Simulation summary

(110)-oriented Y2Sb surface (Pnma, No. 62), t_film = 7.6 Å | PBEsol | near-Fermi-level density of states (DOS, window half-width ≈ 0.2 eV): 1.404 states/eV per atom
Y2ZnAl (Fm-3m), neutral Al vacancy, 32-atom cell, from the pure elements | PBEsol | E_f: 1.77 eV
MoN (P3m1), Sn substituting for Mo, 1 in 18 | PBEsol | near-Fermi-level density of states (DOS, window half-width ≈ 0.4 eV): 0.541 states/eV per atom
LaH2I (P-3m1) | DD-r2SCANH | theoretical width of the largest electronic gap close to E_F: 3.662 eV | theoretical highest occupied to lowest unoccupied eigenvalue gap: 3.662 eV
Lu8O8H3F5 (R3m, No. 160) | HSE06 | theoretical E_gap: 5.75 eV
(001)-oriented MnGa12 surface (Im-3, No. 204), t_film = 11.2 Å | HSE12s | near-Fermi-level density of states (DOS, window half-width ≈ 0.2 eV): 0.292 states/eV per atom | spin polarization P close to the Fermi level: -5.10 % | highest spin magnetic moment among all atomic sites: 4.128 μ_B
(11-20)-oriented Al3BN2P2 surface (P3m1, No. 156), t_film = 8.2 Å | r2SCAN | γ_surf: 0.60 J/m2
LiCu3MnSe4 (P-43m), Bi substituting for Mn, 1 in 4 | PBEsol | ΔE_sub: 2.32 eV
(100)-oriented ordered CdS0.2Te0.8 surface (I-4m2, No. 119), t_film = 4.5 Å | r2SCAN | conduction band minimum below the vacuum level: 3.60 eV
Rb2ScAgF6 (Fm-3m, No. 225) | vdW-DF2 | theoretical width of the largest electronic gap close to E_F: 3.042 eV | theoretical highest occupied to lowest unoccupied eigenvalue gap: 3.042 eV
(11-20)-oriented Ni2In3 surface (P-3m1, No. 164), t_film = 8.7 Å | r2SCAN | near-Fermi-level density of states (DOS, window half-width ≈ 0.2 eV): 0.454 states/eV per atom
ordered KAuSe1.75S0.25 (Imm2, No. 44) | SCAN (remark: doubtful: it includes the strain energy of another functional's geometry) | formation energy per atom: -0.74 eV per atom
TaPt12In3 (P4/mmm, No. 123), Zn(In) (site 1 of 2), 1 out of 6 | r2SCAN | unit-cell parameter a: 3.991 angstrom | lattice parameter c: 15.94 angstrom | average distance from the impurity site to the 12 nearest atoms: 2.787 angstrom | volumetric strain based on volume per atom: -1.043 %
PdSe2 (Pa-3), O substituting for Se, 1 in 16 | r2SCAN | unit-cell parameter a: 6.195 angstrom | average distance from the impurity site to the 4 nearest atoms: 2.525 angstrom | volumetric strain based on volume per atom: -2.004 %
LaPtRhGe2 (P4/nmm, No. 129) | HSE06 (remark: doubtful: it includes the strain energy of another functional's geometry) | formation energy per atom: -1.14 eV per atom
(11-20)-oriented Co3PdNi surface (R3m, No. 160), t_film = 5.1 Å | PBEsol | magnetization M: 1.26 μB per atom